monoclinic Y6BiSb2Se3 in No. 12 by r²SCAN+rVV10 → DOS at E_F 0.39 per eV per atom